Computed values

formula & space group & case & functional & remark & ΔE$_{sub}$ [eV] \\
\hline
LuTaO$_{4}$ (lutetium orthotantalate) & P2/c & Hf$_\text{Ta}$, on 1 of 4 sublattice sites & GGA-PBE & doubtful & 0.99 \\
Sb4Se3Te3 & P-1 & Si substituting for Sb (site 1 of 2), 1 in 12 & rVV10 & - & 0.81 \\
rhombohedral potassium niobium oxide & R3m & Ru$_\text{Nb}$, on 1 of 7 sublattice sites & PW91 & doubtful: it includes the strain energy of another functional's geometry & 7.11 \\
RhCo3Si4 & R3 & Ge substituting for Si (next to 6 Co, 1 Rh and 6 Si), 1 in 16 & MACE-MPA-0 (machine-learned potential) & - & 0.81 \\
wurtzite CdS & P63mc & Mg substituting for Cd, 1 in 18 & r2SCAN+rVV10 & doubtful: it includes the strain energy of another functional's geometry & -1.72 \\
CoAlO3 & R-3 & In substituting for Al, 1 in 8 & GGA-PBEsol & - & 4.59 \\
LiBr (lithium bromide) & I4/mmm & Te$_\text{Br}$, +2% (001) epitaxial strain, dopant fraction 1/16 & MACE-MPA-0 (machine-learned potential) & - & 3.04 \\
Hf$_{2}$CH & R$\bar{3}$m & F$_\text{C}$, on 1 of 7 sublattice sites & GGA-PBEsol & - & -0.31 \\
InAlPAs & R3m & Sn$_\text{In}$, on 1 of 7 sublattice sites & GGA-PBEsol & - & 1.13 \\
HfZrS$_{3}$Se & Pm & Cl$_\text{S}$ (site 3 of 3), on 1 of 12 sublattice sites & SevenNet-l3i5 (machine-learned potential) & doubtful: it includes the strain energy of another functional's geometry & -0.68 \\
tausonite (strontium titanium oxide) & - & Ag$_\text{Sr}$, on 1 of 8 sublattice sites & GGA-PBE & - & 7.51 \\
C15 NbCo$_{2}$ & - & Ti$_\text{Nb}$, on 1 of 8 sublattice sites & GGA-PBE & - & -0.41 \\
Ta2NbN3 & P-6 & O substituting for N, 1 in 18 & MACE-MPA-0 (machine-learned potential) & - & -1.16 \\
Hf$_{2}$TiMoSi$_{4}$ & Pm & Al$_\text{Si}$ (site 4 of 4), on 1 of 16 sublattice sites & TPSS & doubtful: it includes the strain energy of another functional's geometry & 0.68 \\
In$_{2}$GaN$_{3}$ & P3m1 & Cd$_\text{Ga}$ (site 1 of 2), on 1 of 6 sublattice sites & GGA-PBE & doubtful: it includes the strain energy of another functional's geometry & 2.57 \\
LiLaSb$_{2}$ & P4/nmm & Ba$_\text{La}$, on 1 of 8 sublattice sites & GGA-PBEsol & - & 1.25 \\
TaNb2CN2 & C2 & B substituting for C, under +2.4% of biaxial strain in the (100) plane (on the ordered crystal's own axes), 1 in 4 & SevenNet-l3i5 (machine-learned potential) & - & 0.85 \\
B20 CoSi & P213 & Ni substituting for Co, 1 in 16 & MACE-MPA-0 (machine-learned potential) & - & 0.23 \\
SnSb$_{2}$Te$_{4}$ & - & In$_\text{Sn}$ in a sheet, on 1 of 4 sublattice sites & r²SCAN & doubtful: it includes the strain energy of another functional's geometry & 0.05 \\
NbWSe$_{3}$Te & P3m1 & P$_\text{Se}$ (site 3 of 3), -1% (0001) epitaxial strain, dopant fraction 1/12 & PET-OMAD-S (machine-learned potential) & doubtful: it includes the strain energy of another functional's geometry & 0.86 \\
LiGaTe$_{2}$ (lithium gallium ditelluride) & R3m & Sn$_\text{Ga}$, on 1 of 7 sublattice sites & GGA-PBE & doubtful: it includes the strain energy of another functional's geometry & 0.77 \\
LiC & Immm & Ca$_\text{Li}$, -1% (001) epitaxial strain, dopant fraction 1/32 & WC & doubtful: it includes the strain energy of another functional's geometry & 0.80 \\
kesterite-type CZGSe & - & Al$_\text{Zn}$, on 1 of 4 sublattice sites & PET-OMat-S (machine-learned potential) & - & -0.08 \\
Li2TaNbO6 & R-3 & Ti substituting for Nb, 1 in 4 & GGA-PBEsol & doubtful & 1.68 \\